Simulation summary

Compound  System  Method  Remark  non-dissociative adsorption energy (negative if bound) [eV]
non-crystalline Si3N4 with 4.3 surface NH2 and 4.3 surface NH per square nanometer  tricarbonyl(1,3-cyclohexadiene)ruthenium adsorbed on a full inhibitor layer of acetic acid (bound by AcOH + NH2* → C2H3O2* + NH3; 4.3 per nm²), surface cell area 1.16 nm²  optB88-vdW//r²SCAN+rVV10  not checked against measurements; one patch of a glass that a learned potential made; the slab has a lower form  -0.95
clean Ru(0001)  tetrakis(dimethylamido)hafnium adsorbed on a full inhibitor layer of 1-hexene (bound by BuCHCH2 → C6H11* + ½ H2; 4.4 per nm²), surface cell area 1.57 nm²  optB88-vdW//r²SCAN+rVV10  not checked against measurements  -0.96
a-HfO2 (F coverage: 6.7 nm⁻²)  bis(ethylcyclopentadienyl)ruthenium adsorbed on a full inhibitor layer of aniline (bound by aniline → aniline*; 3.3 per nm²), surface cell area 1.19 nm²  HSE06-D3(BJ)//r²SCAN+rVV10  not checked against measurements; one patch of a glass that a learned potential made; the slab has a lower form  -0.89
amorphous WO3 surface bearing 4.1 OH groups per square nanometer, a model of the native oxide on W metal  MoCl5 adsorbed on a full inhibitor layer of trimethoxy(propyl)silane (bound by Si(nPr)(OMe)3 + H* → SiC5H13O2* + CH4O; 2.0 per nm²), less one molecule per cell,, surface cell area 1.46 nm²  optB88-vdW//r²SCAN+rVV10  not checked against measurements; one patch of a glass that a learned potential made  -1.10
clean Cu(111)  tetrakis(dimethylamido)hafnium adsorbed on a full inhibitor layer of butyltrihydroxysilane (bound by Si(nBu)(OH)3 → SiC4H11O3* + ½ H2; 5.4 per nm²), less one molecule per cell,, surface cell area 1.48 nm²  rev-vdW-DF2//r²SCAN+rVV10  not checked against measurements; the reference layer relaxed to a lower form  -0.50
clean (100) surface of TiN  tris(methylcyclopentadienyl)yttrium adsorbed, surface cell area 1.16 nm²  r²SCAN+rVV10  not checked against measurements  -1.13
bare Mo(110)  (1,3-cyclohexadiene)(p-cymene)ruthenium adsorbed, 1.12 nm² cell  optB88-vdW//r²SCAN+rVV10  not checked against measurements; crowded by its periodic images; the adsorbed molecule has a nearly broken bond  -4.78
amorphous SiO2 with 4.1 OH per nm², carrying the product of O-H* + Ru(acac)2(CO)2 → O-Ru(acac)(CO)2* + Hacac  H2 adsorbed, 1.45 nm² cell  r²SCAN+rVV10  not checked against measurements; one patch of a glass that a learned potential made; the precursor's own reaction is doubtful; the slab has a lower form  -0.79